Calculated properties

Within DFT (LDA), Sr2NiCuAs2 (P-6m2) (on the lattice of Sr2NiCuP2) is found to have an average DOS within approximately ±0.2 eV of the Fermi level of 0.368 states/eV per atom.
CuInSb (P3m1) was studied in DFT-HSE06, where its average DOS within approximately ±0.2 eV of the Fermi level equals 0.356 states/eV per atom and its average band velocity magnitude at E_F equals 12.07 10⁵ m/s.
Nb2TiMo (F-43m) was studied in DFT-HSE06, where its average DOS within approximately ±0.2 eV of the Fermi level equals 1.158 states/eV per atom and its average band velocity magnitude at E_F equals 5.885 10⁵ m/s.
Zr3NiAgCuAl3 (P-6) was studied in vdW-DF-C09, where its average DOS within approximately ±0.2 eV of the Fermi level equals 0.542 states/eV per atom.
AgGe (Cmcm) was studied in OFR2, where its average DOS within approximately ±0.2 eV of the Fermi level equals 0.354 states/eV per atom.
Within r2SCAN+SOC, RbAgAsCl6 (C2) (on the lattice of KAgAsCl6) (remark: doubtful: the average over energy may be far from the value at the Fermi level itself, and can even change the other way) is found to have an average DOS within approximately ±0.2 eV of the Fermi level of 0.557 states/eV per atom.
Within DFT-HSE06, AgPt3 (Pmmm) is found to have an average DOS within approximately ±0.2 eV of the Fermi level of 0.828 states/eV per atom and an average band velocity magnitude at E_F of 4.382 10⁵ m/s.
SrYGa (P4/nmm) was studied in DFT-HSE06, where its average DOS within approximately ±0.2 eV of the Fermi level equals 0.240 states/eV per atom.